DFT results

RPBE gives a single Al adatom at a B step (with a triangular microfacet) of Cu(111) (remark: the same calculation in r2SCAN+rVV10 missed its lab check on barriers; the adatom is metastable, as it's lower once it enters or rearranges the surface) an upper-terrace diffusion barrier (hopping) of 0.038 eV, an activation energy for adatom hopping along the foot of the step of 0.273 eV, a step-descent barrier by hopping, from the upper step edge of 0.449 eV, an E_ES (hopping), descent saddle relative to terrace saddle of 0.382 eV, an activation energy for step descent via the exchange mechanism, starting at the upper edge of 0.038 eV and an ESB for descent by exchange (descent transition state relative to terrace transition state) of -0.028 eV.